{"compound": "Si–O bond cleavage by H3PO4 in the low-k organosilicate cluster model Si(CH3)(OH)2-OSiH3 in aqueous solution", "system": "with 2 extra explicit water molecules and 1 M etchant, via an associative route", "method": "LC-ωPBE-D3(BJ)/SMD//B3LYP-D4", "remark": "this method missed its lab check", "activation free energy at 25 °C (largest rise from the reactants or any earlier minimum) [kJ/mol]": 74.2, "base-10 logarithm of the per-bond Eyring rate in s⁻¹ at 25 °C and an etchant concentration of 1 mol L⁻¹": -0.2}